With DFT (LDA), we obtain for Ag6Ca6SbAsP4 (P-6, hexagonal) an energy of mixing from Ca3Ag3AsP2 and Ca3Ag3SbP2 in the P-62m structure of 4.024 meV/atom.